## InGa2BP4 (R3m, No. 160), substitutional tin impurity at the gallium site (site 2 of 2), 1/8 substitution
TASK results
calculated gap between filled and empty levels: 0.000 eV

## AgCuIn4 (Cccm)
HSE03 results
remark: doubtful
density of states within about 0.4 eV of the Fermi level: 0.319 states/eV per atom

## ordered Cd0.25Zn0.75O (R-3m, No. 166), substitutional aluminum impurity at the zinc site (site 2 of 2), Al doping level: 16.7%
PBEsol+U results
remark: doubtful
net spin moment of the cell: 0.084 μB
largest spin moment on one atom: 0.024 μB

## Co3Pt4Ni2 (C2/m, No. 12)
MACE-MPA-0 (machine-learned potential) results
energy of formation: -0.1 eV per atom

## Nb8Mo6IrRu (Fmmm, No. 69)
PET-OMAD-S (machine-learned potential) results
volume: 16 Å³ per atom

## Cd4HgO5 (I4/m), (001) surface, 9.4 Å film
SevenNet-0 (machine-learned potential) results
surface energy: 0.5 J/m²

## Ti2InN (R-3m, No. 166), (11-20)-oriented surface, 9.2 Å thick
r²SCAN+SOC results
density of states within about 0.2 eV of the Fermi level: 0.536 states/eV per atom

## Sc2FeAu (P4/mmm, No. 123), neutral scandium vacancy defect, vs. pure elements, 32 atoms/cell
PET-OMat-S (machine-learned potential) results
defect formation energy: 2.9 eV